r2SCAN run on Ru at the Σ9 symmetric tilt GB in bcc Mo with boundary plane (114) and tilt axis [11̄0], occupying Mo lattice sites, 2.37 solutes per nm² finished: nearest-neighbor Ru-Mo distance (shortest) = 2.49 Å, Bader charge on the ruthenium solute = -1.04 e, normal expansion relative to the clean grain boundary = -0.06 Å